Task: estimate the HSE06 result for Sb on Sn's site in Ca2TiSnSi2O10 (space group P-1).
Answer: (1+/0) level relative to the valence band maximum 4.07 eV, (1+/0) level's depth below the conduction band minimum 0.98 eV, (0/1-) level relative to the valence band maximum 4.87 eV and (0/1-) level's depth below the conduction band minimum 0.18 eV

Q: What does HSE06 give for S vacancy in Bi4SnS7 (space group P-3m1) (site 2d at 1/3 2/3 0.92) (remark: further charges may be stable)?
A: The (2+/1+) level relative to the valence band maximum is 1.07 eV, the (2+/1+) level's depth below the conduction band minimum is 0.00 eV, the (1+/0) level relative to the valence band maximum is 1.07 eV and the (1+/0) level's depth below the conduction band minimum is 0.00 eV.